Simulation summary

Q: What does OFR2 give for Ti2TaSiGe5 in C2 (remark: doubtful: it includes the strain energy of another functional's geometry)?
A: The excess enthalpy over a mechanical mixture of C222 Ti2TaGe6 and C222 Ti2TaSi6 is 6.887 meV/atom.